Task: estimate the PBEsol with a finer k-mesh on r²SCAN+rVV10 geometries result for ferroelectric orthorhombic (Pca2_1) Hf₀.₅Zr₀.₅O₂(111) sandwiched between short-circuited Ir(111) electrodes (6 cation planes thick, ordered alloy, fcc Ir strained to fit the film, abrupt single-domain model, polarization counted from cubic fluorite, with 1/2 O removed and 1/2 N added for each outermost cation at its top interface, polarized away from the top interface) (remark: the same calculation in HSE06 missed its lab check).
Answer: electron barrier (interface that the polarization points away from) 1.71 eV, electron barrier (interface that the polarization points toward) 1.97 eV, hole barrier (interface that the polarization points away from) 2.31 eV and hole barrier (interface that the polarization points toward) 2.05 eV

Q: What does PBEsol with a finer k-mesh on r²SCAN+rVV10 geometries give for an MFM capacitor at 0 V (ferroelectric: tetragonal P4mm KNbO₃ (001), both electrodes: Fe (001)) (t_FE = 17 cation layers, KO-terminated, BCC Fe strained to the ferroelectric's lattice, sharp interfaces, single domain) (remark: the same calculation in HSE06 missed its lab check; sensitive to the k-mesh; carriers spilled into the film in r2SCAN+rVV10, so barriers and fields reflect a pinned band edge, not the interface)?
A: The electron barrier (interface that the polarization points away from) is 0.25 eV, the electron barrier (interface that the polarization points toward) is -0.32 eV, the hole barrier (interface that the polarization points away from) is 1.29 eV and the hole barrier (interface that the polarization points toward) is 1.86 eV.

Task: estimate the PBEsol on r²SCAN+rVV10 geometries result for ferroelectric orthorhombic (Pca2_1) Hf₀.₅Zr₀.₅O₂(111) sandwiched between short-circuited Pt(111) electrodes (6 cation planes thick, ordered alloy, fcc Pt strained to fit the film, abrupt single-domain model, polarization counted from cubic fluorite, with 1/2 H added for each outermost cation at its top interface, polarized toward the top interface) (remark: the same calculation in HSE06 missed its lab check; an electrode reconstructed).
Answer: electron barrier (interface that the polarization points away from) 2.09 eV, electron barrier (interface that the polarization points toward) 1.89 eV, hole barrier (interface that the polarization points away from) 1.93 eV and hole barrier (interface that the polarization points toward) 2.13 eV

Q: What does r²SCAN+rVV10 give for a short-circuited TiN(111)/Al₀.₆₇Sc₀.₃₃N(0001)/TiN(111) capacitor with a wurtzite film and Ti-terminated electrodes (8 cation planes thick, ordered alloy with zigzag chains of the minority cation, rock-salt TiN strained to the film, abrupt single-domain model, Ta replacing the metal in the electrode's first plane at the top interface, P pointing away from the top interface) (remark: the same calculation in HSE06 missed its lab check; the electrode is strained by up to 5.6%; an electrode reconstructed)?
A: The electron barrier (interface that the polarization points away from) is 0.72 eV, the electron barrier (interface that the polarization points toward) is 1.73 eV, the hole barrier (interface that the polarization points away from) is 2.67 eV and the hole barrier (interface that the polarization points toward) is 1.66 eV.

Task: estimate the RPBE on r²SCAN+rVV10 geometries result for the W(110)/w-Al₀.₆₇Sc₀.₃₃N(0001)/W(110) capacitor in short circuit (8 cation planes thick, ordered alloy with zigzag chains of the rarer cation, bcc W strained to fit the film, abrupt single-domain model, with 2/3 N added for each outermost cation at its top interface, polarized away from the top interface) (remark: the same calculation in HSE06 missed its lab check; an electrode reconstructed).
Answer: electron barrier (interface that the polarization points away from) 1.71 eV, electron barrier (interface that the polarization points toward) 1.27 eV, hole barrier (interface that the polarization points away from) 1.20 eV and hole barrier (interface that the polarization points toward) 1.64 eV

Task: estimate the PBEsol on r²SCAN+rVV10 geometries result for a metal–ferroelectric–metal stack (P4mm PbZr₀.₅Ti₀.₅O₃ (001) film, IrAl (001) electrodes with Ir termination, short-circuited) (16 cation planes thick, ending in (Zr,Ti)O2 below and PbO above, ordered alloy, CsCl-type IrAl strained to fit the film, abrupt single-domain model, polarized toward the top interface) (remark: the same calculation in HSE06 missed its lab check; the electrode is strained by up to 5.7%; sensitive to the k-mesh).
Answer: electron barrier (interface that the polarization points away from) 1.03 eV, electron barrier (interface that the polarization points toward) 0.96 eV, hole barrier (interface that the polarization points away from) 1.37 eV and hole barrier (interface that the polarization points toward) 1.44 eV

Q: What does RPBE on r²SCAN+rVV10 geometries give for (0001)-oriented wurtzite-type Al₀.₆₇Sc₀.₃₃N between Ru(0001) electrodes at zero bias (8 cation planes thick, ordered alloy with zigzag chains of the rarer cation, hcp Ru strained to fit the film, abrupt single-domain model, with 1/3 N added for each outermost cation at its top interface, polarized toward the top interface) (remark: the same calculation in HSE06 missed its lab check)?
A: The electron barrier (interface that the polarization points away from) is 1.22 eV, the electron barrier (interface that the polarization points toward) is 1.70 eV, the hole barrier (interface that the polarization points away from) is 1.76 eV and the hole barrier (interface that the polarization points toward) is 1.28 eV.

Task: estimate the PBEsol with a finer k-mesh on r²SCAN+rVV10 geometries result for a shorted capacitor of polar (Pca21) Hf0.5Zr0.5O2 (001) between O-ended RuO2(100) electrodes (8 cation planes thick, ordered alloy, rutile RuO2 strained to fit the film, abrupt single-domain model, polarization counted from cubic fluorite, with 1 O added for each outermost cation at its top interface, polarized away from the top interface) (remark: the same calculation in HSE06 missed its lab check; sensitive to spin).
Answer: electron barrier (interface that the polarization points away from) 3.40 eV, electron barrier (interface that the polarization points toward) 1.74 eV, hole barrier (interface that the polarization points away from) 0.64 eV and hole barrier (interface that the polarization points toward) 2.30 eV